[r²SCAN] LiCaCd(BF4)F4 (I-4m2): net spin moment = 0.00 Bohr magnetons per atom
[GGA-PBEsol] alpha-zirconium monosilicide (Pnma): net spin moment = 0.00 Bohr magnetons per atom
[r²SCAN] triclinic K8Ba7Nb8PoS32 (P1): net spin moment = 0.00 Bohr magnetons per atom
[HSE] orthorhombic ZnAl2SiAs4 (P222_1): net spin moment = 0.00 Bohr magnetons per atom
[HSE] rhombohedral LuZnAsO (R-3m): net spin moment = 0.00 Bohr magnetons per atom
[r²SCAN+rVV10] ZrInBi (P4/nmm): net spin moment = 0.00 Bohr magnetons per atom
[r²SCAN] monoclinic Co5Ge (C2/m): net spin moment = 1.35 Bohr magnetons per atom
[r²SCAN] cubic RaTaO3 (Pm-3m): net spin moment = 0.00 Bohr magnetons per atom
[r²SCAN] rhombohedral V11O17 (R-3m) (remark: the magnetic order is undecided): net spin moment = 0.55 Bohr magnetons per atom
[r²SCAN+rVV10] orthorhombic Ru3BiSb5 (Pmn2_1): net spin moment = 0.00 Bohr magnetons per atom
[r²SCAN] orthorhombic Sc3Ir2Si3 (Cmcm): net spin moment = 0.00 Bohr magnetons per atom
[r²SCAN] hexagonal Re3TcC2 (P-6m2): net spin moment = 0.00 Bohr magnetons per atom